glassy Zr0.75Sr0.19La0.06O1.78 was studied in r2SCAN with HSE06's shift (remark: a learned potential made the glass), where its calculated optical band gap (Tauc) equals 5.300 eV and its n(633 nm) equals 2.077.
glassy Hf0.63La0.32Ta0.05O1.865 was studied in r2SCAN with HSE06's shift (remark: a learned potential made the glass), where its calculated optical band gap (Tauc) equals 5.345 eV and its n(633 nm) equals 2.065.
Within r2SCAN with HSE06's shift, glassy La0.31Al0.3Zr0.3Nb0.09O1.74 (remark: a learned potential made the glass) is found to have a calculated optical band gap (Tauc) of 4.882 eV and a n(633 nm) of 2.003.
glassy Hf0.64Ti0.36O2 was studied in r2SCAN with HSE06's shift (remark: a learned potential made the glass), where its calculated optical band gap (Tauc) equals 4.305 eV and its n(633 nm) equals 2.197.
amorphous lanthanum germanium titanium tantalum oxide (Ge/(La+Ge+Ti+Ta) = 0.27, Ti/(La+Ge+Ti+Ta) = 0.27, Ta/(La+Ge+Ti+Ta) = 0.15) was studied in r2SCAN with HSE06's shift (remark: a learned potential made the glass), where its calculated optical band gap (Tauc) equals 4.436 eV and its n(633 nm) equals 2.054.
Within r2SCAN with HSE06's shift, glassy Ga26Ge29Si14Te31 (remark: a learned potential made the glass; this method failed a lab check: Tauc gap, between like materials) is found to have a calculated optical band gap (Tauc) of 0.686 eV.
glassy Hf0.59Sr0.24Si0.1Zr0.07O1.76 was studied in r2SCAN with HSE06's shift (remark: a learned potential made the glass), where its calculated optical band gap (Tauc) equals 5.495 eV and its n(633 nm) equals 1.933.
Within r2SCAN with HSE06's shift, glassy Al0.45Si0.28Zr0.15Sr0.12O1.655 (remark: a learned potential made the glass) is found to have a calculated optical band gap (Tauc) of 5.715 eV and a n(633 nm) of 1.682.
Within r2SCAN with HSE06's shift, glassy Ge37Sb31Se32 (remark: a learned potential made the glass; this method failed a lab check: Tauc gap, between like materials) is found to have a calculated optical band gap (Tauc) of 0.401 eV.
glassy Si0.54B0.23Ca0.18Al0.05O1.68 was studied in r2SCAN with HSE06's shift (remark: a learned potential made the glass), where its calculated optical band gap (Tauc) equals 7.038 eV and its n(633 nm) equals 1.540.
Within r2SCAN with HSE06's shift, glassy Ge37Se7Te56 (remark: a learned potential made the glass; this method failed a lab check: Tauc gap, between like materials) is found to have a calculated optical band gap (Tauc) of 0.530 eV.
glassy Al0.65Y0.35O1.5 was studied in r2SCAN with HSE06's shift (remark: a learned potential made the glass), where its calculated optical band gap (Tauc) equals 5.756 eV and its n(633 nm) equals 1.787.
Within r2SCAN with HSE06's shift, glassy Si0.54Ge0.46O2 (remark: a learned potential made the glass) is found to have a calculated optical band gap (Tauc) of 5.879 eV and a n(633 nm) of 1.524.
glassy Si0.73La0.27OxNy (N/(N+O) = 0.73) was studied in r2SCAN with HSE06's shift (remark: a learned potential made the glass), where its calculated optical band gap (Tauc) equals 4.139 eV and its n(633 nm) equals 2.089.
amorphous Al59P23Si18 oxide was studied in r2SCAN with HSE06's shift (remark: a learned potential made the glass), where its calculated optical band gap (Tauc) equals 6.564 eV and its n(633 nm) equals 1.563.
glassy Ge5Se27Si7Te61 was studied in r2SCAN with HSE06's shift (remark: a learned potential made the glass; this method failed a lab check: Tauc gap, between like materials), where its calculated optical band gap (Tauc) equals 0.735 eV.
glassy Zr0.67Ti0.33O2 was studied in r2SCAN with HSE06's shift (remark: a learned potential made the glass), where its calculated optical band gap (Tauc) equals 4.298 eV and its n(633 nm) equals 2.260.
glassy Si0.3Ta0.26Hf0.25Ti0.19O2.13 was studied in r2SCAN with HSE06's shift (remark: a learned potential made the glass), where its calculated optical band gap (Tauc) equals 4.554 eV and its n(633 nm) equals 1.957.
Within r2SCAN with HSE06's shift, amorphous Ge17S51Te32 (remark: a learned potential made the glass; this method failed a lab check: Tauc gap, between like materials) is found to have a calculated optical band gap (Tauc) of 1.160 eV.
Within r2SCAN with HSE06's shift, amorphous Hf59Ti23Zr10Al8 oxide (remark: a learned potential made the glass) is found to have a calculated optical band gap (Tauc) of 4.322 eV and a n(633 nm) of 2.160.
Within r2SCAN with HSE06's shift, glassy Hf0.59Al0.29Zr0.12O1.855 (remark: a learned potential made the glass) is found to have a calculated optical band gap (Tauc) of 5.497 eV and a n(633 nm) of 2.000.
glassy In0.38Al0.23Si0.2Sn0.19O1.695 was studied in r2SCAN with HSE06's shift (remark: a learned potential made the glass), where its calculated optical band gap (Tauc) equals 3.271 eV and its n(633 nm) equals 1.872.
glassy Ge30Se42Te28 was studied in r2SCAN with HSE06's shift (remark: a learned potential made the glass; this method failed a lab check: Tauc gap, between like materials), where its calculated optical band gap (Tauc) equals 0.977 eV.
amorphous Al78Si22 oxynitride with 7% N was studied in r2SCAN with HSE06's shift (remark: a learned potential made the glass), where its calculated optical band gap (Tauc) equals 5.640 eV and its n(633 nm) equals 1.664.